DFT results

At the HSE06 on r2SCAN geometries level, an O atom (neighbours Ga at 1.83 Å (which has 4 O), Ga at 1.87 Å (4 O), In at 2.16 Å (5 O); 2.41 Å from the defect) at an O vacancy (charge +2; the missing O was bonded to 3 In and 1 Ga; nearest metals In at 2.2 Å, In at 2.3 Å, Ga at 2.3 Å, In at 2.7 Å and In at 3.4 Å) in a-InGaZnO$_{4}$ obtained at a quenching rate of 270 K ps⁻¹ (remark: such values missed their lab check; a learned potential made the glass; the structure isn't a minimum in HSE06) shows a ¹⁷O C_Q of 5.98 MHz and a η$_{Q}$ of 0.13.